With DFT-r2SCAN, we obtain for the (11-2) monoclinic Zr2RuGa3 surface (No. 8) an E_surf of 1.41 J m-2.
With r²SCAN+rVV10, we obtain for the (110) surface of Cs3SbS3 (P213) an E_surf of 0.27 J m-2.
Calculations on the (123) orthorhombic K2Zn3SiAs4 surface (No. 72) with DFT-r2SCAN yield an E_surf of 0.37 J m-2.
Calculations on the (101) surface of Zn2SnS4 (I-42m) with DFT-r2SCAN yield an E_surf of 0.37 J m-2.
With DFT-r2SCAN, we obtain for the (100) surface of Hf2Mn (Fd-3m) an E_surf of 1.99 J m-2.
Calculations on the (10-11) rhombohedral Nb8Fe surface (No. 148) with r²SCAN+rVV10 yield an E_surf of 2.71 J m-2.
Calculations on a (31-1)-oriented surface of monoclinic strontium dialuminate (SrAl4O7) (No. 15) with r²SCAN+rVV10 yield an E_surf of 1.46 J m-2.
Calculations on the (112) tetragonal VPd6Al surface (No. 123) with DFT-PBEsol yield an E_surf of 1.84 J m-2.
Calculations on the (010) gamma-yttrium disilicate surface (No. 14) with DFT-r2SCAN yield an E_surf of 1.18 J m-2.
Calculations on the (01-12) trigonal Ti3Ta2C4 surface (No. 164) with DFT-r2SCAN yield an E_surf of 2.58 J m-2.
With DFT-r2SCAN, we obtain for the (100) orthorhombic Li2TiTeO6 surface (No. 34) an E_surf of 1.03 J m-2.
With DFT-r2SCAN, we obtain for the (102) surface of UNiAs2 (P4/nmm) an E_surf of 1.13 J m-2.
Calculations on the (111) L21 Fe2MnGe surface with DFT-r2SCAN yield an E_surf of 1.82 J m-2.
Calculations on the (10-4) surface of Sc6Ir2O (P21/c) with DFT-r2SCAN yield an E_surf of 1.40 J m-2.
Calculations on the (131) orthorhombic Hf4O surface (No. 64) with DFT-r2SCAN yield an E_surf of 2.21 J m-2.
Calculations on a (1-10)-oriented surface of triclinic BiMnO(AsO4) (No. 2) with r²SCAN+U yield an E_surf of 0.61 J m-2.
With DFT-r2SCAN, we obtain for the (100) monoclinic Nb2NiAs surface (No. 11) (spin polarization neglected) an E_surf of 1.88 J m-2.
With DFT-r2SCAN, we obtain for the (21-30) hexagonal IrAl3 surface (No. 194) an E_surf of 1.38 J m-2.
With DFT-PBEsol, we obtain for the (111) cubic Ti2NbSn surface (No. 225) an E_surf of 2.16 J m-2.
Calculations on the (10-11) rhombohedral Ti8O13 surface (No. 148) with DFT-r2SCAN yield an E_surf of 0.95 J m-2.
With DFT-r2SCAN, we obtain for the (301) surface of HfZr2N4 (Pnma) (remark: may be polar) an E_surf of 1.83 J m-2.
With DFT-r2SCAN, we obtain for the (02-27) rhombohedral Ba3Er4O9 surface (No. 155) an E_surf of 1.03 J m-2.
With DFT-r2SCAN, we obtain for the (110) monoclinic MnNi3Ga surface (No. 15) an E_surf of 2.00 J m-2.
With DFT-r2SCAN, we obtain for the (114) tetragonal Fe4CoSiB2 surface (No. 140) an E_surf of 2.34 J m-2.